Simulation summary

Formula, Space group, System, Theory, Remark, Computed minimum direct energy gap [eV]
triclinic SnHg2GeSb3P, P1, pressurized to 4 GPa, HSE, doubtful, 0.543